At the transition-state theory on HSE06-D3(BJ)//r2SCAN+rVV10 level, the reaction O-H* + HfI4 → O-HfI3* + HI at a full inhibitor layer of (dimethylamino)trimethylsilane (bound by SiMe3(NMe2) + H* → SiC3H9* + C2H7N; 2.5 per nm²) on OH-terminated amorphous HfO₂ (6.7 OH nm⁻²) (surface cell area 1.19 nm², p = 10 Pa) (remark: not checked against measurements; one patch of a glass that a learned potential made; with estimated vibrations) shows a log10(k/s⁻¹) from the adsorbed state at 250 °C of -0.7. At the transition-state theory on rev-vdW-DF2//r2SCAN+rVV10 level, the reaction [C4H9O3P]H* + MoOCl4 → [C4H9O3P]MoOCl3* + HCl at a full inhibitor layer of butylphosphonic acid (bound by BuPO3H2 → PC4H10O3* + ½ H2; 5.9 per nm²), less one molecule per cell, on bare Mo(110) (1.54 nm² cell, gas at 10 Pa) (remark: not checked against measurements; each molecule is taken to wait as the bound ion; from a constrained structure, not a true saddle; its electronic state is in doubt; the adsorbed precursor is ionized, so this holds only at about one per cell; the reference layer relaxed to a lower form; with estimated vibrations) shows a log10(k/s⁻¹) from the adsorbed state at 400 °C of -13.6.